Simulation summary

rev-vdW-DF2 gives Pb$_8$SSe$_5$Te$_2$ (Pm, monoclinic) a Pb-site bond length averaged over the 3 nearest neighbours of 3.064 Å.
GGA-PBE gives SnPbTeSe (Cm, monoclinic) a Pb-site bond length averaged over the 3 nearest neighbours of 3.115 Å.
r²SCAN gives Sn$_6$Pb$_2$SSe$_5$Te$_2$ (Pm, monoclinic) a Pb-site bond length averaged over the 3 nearest neighbours of 2.897 Å.